According to r2SCAN ΔSCF on r2SCAN+rVV10 geometries, an F atom (bonded to C; one of 6 alike) of intact adsorbed hexafluoroacetylacetone (enol) on clean cubic TaN(100) in a distorted geometry (adsorbate coverage of 0.65 per nm²) (remark: its lab check passed, but had no case like this; the thin slab distorts; the surface is metastable, as it has a lower form; the slab is probably too thin, so it may be 0.4 eV off) has a core-level F 1s binding energy (from the Fermi level, calibrated to one measured line) of 688.43 eV. At the HSE06 ΔSCF on r2SCAN+rVV10 geometries level, a surface F atom (bonded to Zr of the adsorbate; 0.3 Å below the adsorbate-free surface's top heavy atom) beside reacted ZrCl4 (split into Cl3FZr (with F from the slab, on F) and Cl (on Si)) on Si(100)-(2×1):F with F–Si–Si–F dimers (adsorbate coverage of 0.85 per nm²) (remark: its lab check passed, but had no case like this; other products may be lower) shows a core-level F 1s binding energy (from the vacuum level of the adsorbate-free surface, calibrated to one measured line) of 690.67 eV. At the HSE06 ΔSCF on r2SCAN+rVV10 geometries level, a surface F atom (bonded to Si; level with the surface's top heavy atom; one of 4 alike) of low-cristobalite SiO2(101) with surface fluorine at an areal density of 4.9 nm⁻² (remark: its lab check passed, but had no case like this) shows a core-level F 1s binding energy (from the vacuum level, calibrated to one measured line) of 693.31 eV. At the r2SCAN ΔSCF on r2SCAN+rVV10 geometries level, an F atom (bonded to 2 Al of the surface) of reacted XeF2 (split into Xe (with no bond to the surface) and 2 × F (on Al)) on amorphous Al2O3 with 7.2 F atoms/nm² (adsorbate coverage of 0.90 per nm²) (remark: its lab check passed, but had no case like this; one small patch, and a learned potential made the glass; the surface is metastable, as it has a lower form; other products may be lower) shows a core-level F 1s binding energy (from the vacuum level of the adsorbate-free surface, calibrated to one measured line) of 694.92 eV.